Calculated properties

According to r²SCAN, Ta3NbW8 in Cm has a speed of sound (shear waves, polycrystal) of 2.673 km s⁻¹ and a θ_D^el of 349.2 K. At the PET-OMat-S (machine-learned potential) level, Pb substituting for Ag in AuAg2In in I4/mmm (1 in 18) shows a ΔE_sub of 0.67 eV. At the r²SCAN level, MgPt2Ga in Fmmm shows a density of states within about 0.4 eV of the Fermi energy of 0.226 states/eV per atom. According to r²SCAN+D3(BJ), Li5C9PO10 in Cm (far pair) (remark: doubtful: it relaxed to a cell whose proportions differ from the given one's by over 8%) has a computed width of the largest electronic gap close to E_F of 1.985 eV and a computed HOMO-LUMO energy gap ΔE_HL of 1.985 eV. At the PBEsol+D3 level, Si substituting for Ga in GaPSe3Te in P1 (1 in 6) (remark: doubtful: it includes the strain energy of another functional's geometry) shows a ΔE_sub of 1.13 eV. According to HSE, the (001) surface of Ta2W in Cmcm (9.2 Å film) has a vacuum work function of 5.02 eV. According to PET-MAD-S 1.6 (machine-learned potential), a (10-10) slab of SrCu₃ in P6₃/mmc (10.8 Å thick film) has a surface energy per unit area of 1.30 J/m². At the r²SCAN level, a neutral vacant Se site in Cs₂SeF₂Cl₄ in I4/mmm (36-atom cell, μ_i = μ_i(pure element)) shows a defect formation energy of 7.59 eV. According to r²SCAN, the (11-20) surface of KLiHgF6 in P312 (8.1 Å film) (remark: doubtful: the cells may differ in a second way, such as a distortion that only some of them made, so their differences needn't come from the stated change) has an E_vac − E_CBM of 7.82 eV. At the r²SCAN+rVV10 level, a (001) slab of PdNi₄Cu₄ in I4/mmm (5.3 Å thick film) (remark: doubtful: it includes the strain energy of another functional's geometry) shows a surface energy per unit area of 2.35 J/m². At the r²SCAN+rVV10 level, a (100) slab of marcasite-type nickel diselenide (4.8 Å thick film) shows a density of states within about 0.2 eV of the Fermi energy of 0.920 states/eV per atom. According to HSE, Ta-site Hf (site 2 of 2) in TaSi₂C₃ in Cm (substitution level 1/6) has a density of states within about 0.4 eV of the Fermi energy of 0.157 states/eV per atom. At the r²SCAN level, a (110) slab of Li₂CdGe in Fm-3m (4.5 Å thick film) shows a density of states within about 0.2 eV of the Fermi energy of 0.278 states/eV per atom. At the PET-OMAD-S (machine-learned potential) level, scandium monogermanide (ScGe) in I4₁/amd shows an E_f of -0.90 eV per atom. According to HSE, a neutral Zr-on-Mg antisite (site 1 of 2) in Mg₄ZrNb₃N₈ in R-3m (32-atom cell, μ_i = μ_i(pure element)) (remark: doubtful: it includes the strain energy of another functional's geometry) has a defect formation energy of -1.63 eV. According to GAM, a (110) slab of AuAl₈ in I4/mmm (12.0 Å thick film) has a vacuum work function of 4.40 eV. At the MS-B86bl level, a (110) slab of InAu₂Sb in P4/mmm (8.4 Å thick film) (remark: doubtful) shows a density of states within about 0.2 eV of the Fermi energy of 0.359 states/eV per atom. According to HSE, a (100) film of TiPt8 (about 8 Å thick) has a computed electronic band gap of 0.00 eV. At the GGA-PBEsol level, O-site Se (next to 2 Ru and 1 W) in RuWO₅ in Amm2 (substitution level 1/20) (remark: doubtful: two programs disagree under PBEsol) shows a ΔE_sub of 3.56 eV. According to optB86b-vdW, a (110)-oriented film of ScPt₂In (about 7 Å thick, with cadmium in place of the outermost indium) has a density of states within about 0.2 eV of the Fermi energy of 0.367 states/eV per atom. At the r²SCAN+SOC level, a (110) slab of Mg₄TiPt₅ in P4/mmm (8.3 Å thick film) (remark: doubtful: it includes the strain energy of another functional's geometry) shows a surface energy per unit area of 1.58 J/m². At the HSEsol+SOC level, a (100)-oriented film of RuIn₃ (film thickness ~7 Å) (remark: doubtful: this k-mesh is coarse for a metal) shows a vacuum work function of 4.08 eV. According to GGA-PBEsol, VIr8Ni2 in C2/m has a θ_D^el of 432.6 K. According to r²SCAN, Sc-site Hf in orthorhombic lanthanum scandate in Pnma (substitution level 1/8) has a unit-cell edge length a of 5.809 Å, a lattice parameter b of 8.104 Å, a unit-cell parameter c of 5.697 Å, an average nearest-neighbor distance at the 6-coordinate dopant site of 2.087 Å and a change in cell volume per atom of 0.660 %. According to r²SCAN, Zr6VTe2 in P-62m has a unit-cell edge length a of 7.799 Å and a unit-cell parameter c of 3.707 Å. At the r²SCAN level, InAl₃As₂Sb₂ in Cm shows a bulk modulus B_0 of 60 GPa. According to HSE12, a two-dimensional (2D) nanosheet of hafnium disulfide (HfS₂) in R-3m (thickness of 2 layers) has a computed lowest direct bandgap of 3.303 eV and a direction-averaged hole mass m_h (harmonic mean) of 0.260 mₑ. At the r²SCAN level, a neutral vacant Sc site (site 2 of 3) in Sc₅TiAs₆ in C2/m (36-atom cell, μ_i = μ_i(pure element)) (remark: doubtful) shows a defect formation energy of 4.49 eV. According to r²SCAN, the (010) surface of BaSr4O5 in C2/m (5.5 Å film) has a surface energy per unit area of 1.35 J/m². According to r²SCAN, a neutral vacant Cu site in Ag₅CuSn₂ in Fmm2 (32-atom supercell) has a density of states within about 0.4 eV of the Fermi energy of 0.283 states/eV per atom. According to r²SCAN, Ag-site Sn in L12 Pt₃Ag in Pm-3m (substitution level 1/8) has a ΔE_sub of -1.36 eV. According to OFR2, W-site Si in WAl₅ in P6₃22 (substitution level 1/8) has a density of states within about 0.4 eV of the Fermi energy of 0.306 states/eV per atom.